AgSr2LiO4 (P4/mmm), uniaxial [001] strain of -1.5% by MACE-MPA-0+D3(BJ) (machine-learned potential) → lowest optical phonon at the zone centre (negative if imaginary) 101.3 cm⁻¹
Sr3BaO4 (Pm-3m), external pressure of 8 GPa by r2SCAN meta-GGA → lowest optical phonon at the zone centre (negative if imaginary) 69.55 cm⁻¹
HfZnN2 (I-42d), biaxially strained by +2.4% in the (001) plane, cell otherwise fixed by DFT (PBEsol) → lowest optical phonon at the zone centre (negative if imaginary) 134.7 cm⁻¹, mean electronic relative permittivity 6.861, long-wavelength refractive index (mean over directions) 2.619, birefringence (extraordinary less ordinary index) 0.037
CoPt3 (Pm-3m) by EAM (force field) → lowest optical phonon at the zone centre (negative if imaginary) 107.0 cm⁻¹
InPdNi2 (P4/mmm) by HSE06 hybrid DFT (remark: doubtful: it relaxed to a cell whose proportions differ from the given one's by over 8%) → lowest optical phonon at the zone centre (negative if imaginary) 107.0 cm⁻¹
CoRh2Mo3 (P-6m2), external pressure of 8 GPa by DFT (PBEsol) → lowest optical phonon at the zone centre (negative if imaginary) 77.51 cm⁻¹
LiTiPtAl (F-43m) by DFT (PBEsol) → lowest optical phonon at the zone centre (negative if imaginary) 207.4 cm⁻¹, mean electronic relative permittivity 20.31, long-wavelength refractive index (mean over directions) 4.506, birefringence (extraordinary less ordinary index) 0.000
InNaK2Br4 (P2/m) by r2SCAN meta-GGA → lowest optical phonon at the zone centre (negative if imaginary) 34.23 cm⁻¹